First-principles data

Ga5Sb2AsSe3 in Pmm2 | DFT (PBEsol) | volume 26.5 Å³ per atom
B5P2AsSb2 in C2, (100) surface, 11.5 Å film | DFT (PBEsol) | electron affinity 4.51 eV